DFT results

In2Ti4N3 (indium titanium nitride) (space group R-3m) | DFT (LDA) | density 6.81 g/cm^3 | energy above the convex hull of competing phases 31 meV/atom | DOS at EF 0.39 per eV per atom
Al2VS4 (aluminum vanadium sulfide) (space group P-3m1) | hybrid DFT (HSE06) | calculated direct band gap 1.97 eV
Bi6Al5IrW6O36 (space group P321) | DFT (r2SCAN) | density 8.09 g/cm^3 | cohesive energy 5.68 eV per atom
BSe (space group R-3m) | HSE06+D3 | enthalpy of formation -0.2 eV per atom